When rhombohedral Hf<sub>2</sub>Ti<sub>2</sub>CN<sub>3</sub> [No. 160] is calculated with DFT (PBE), the cell volume per atom is 10.9 Å^3/atom.
We ran GFN1-xTB (tight binding) on trigonal ZrSe<sub>2</sub> [No. 164] ([1-100] axis strained uniaxially by +1%) (remark: doubtful: it relaxed to a cell whose proportions differ from the given one's by over 8%) and found that its cell volume per atom is 24.6 Å^3/atom.
When trigonal W<sub>2</sub>Mo [No. 164] is calculated with PET-OMat-S (machine-learned potential), the cell volume per atom is 16.0 Å^3/atom.
When rhombohedral ScIn<sub>2</sub>AlO<sub>6</sub> [No. 146] ([1-100] axis strained uniaxially by +2%) is calculated with DFT (PBEsol), the cell volume per atom is 11.3 Å^3/atom.
When monoclinic Na<sub>3</sub>CoP<sub>2</sub>O<sub>8</sub> [No. 15] is calculated with PBE+U, the cell volume per atom is 11.6 Å^3/atom.
We ran r2SCAN meta-GGA on CdHg3Te4 [P-43m] and found that its cell volume per atom is 35.5 Å^3/atom.
We ran DFT (PBE) on hexagonal La<sub>2</sub>Au<sub>2</sub>SnAs [No. 187] and found that its cell volume per atom is 25.6 Å^3/atom.
When rhombohedral GeSi<sub>3</sub> [No. 160] (-0.75% isotropic strain within the (0001) plane) is calculated with GFN1-xTB (tight binding), the cell volume per atom is 22.3 Å^3/atom.